First-principles data

We ran vdW-DF2 on Co2NiSi6 in I4/mmm (+1.6% biaxial strain in the (110) plane) and found that its volume per atom is 14.3 A^3/atom.